| compound | symmetry | theory | zero-point energy by r2SCAN [meV per atom] | top of the phonon spectrum by r2SCAN [cm⁻¹] | lowest phonon among the waves that double the cell (negative if imaginary) by r2SCAN [cm⁻¹] | ratio of the lowest phonon gap's upper edge to its lower (1 if there is no gap) by r2SCAN | harmonic heat capacity per volume at 298 K by r2SCAN [MJ/(m³·K)] |
|---|---|---|---|---|---|---|---|
| NiCrO4 | Cmcm | harmonic phonons (r²SCAN, with PBEsol+U's Born charges) | 77.8 | 1006 | 99 | 1.63 | 2.618 |